DFT results

Formula  Space group  Functional  Polycrystalline transverse sound velocity [km/s]  Elastic Debye temperature θD [K]
Ti5TaCo4  P4/mmm  PBEsol  2.641  371.2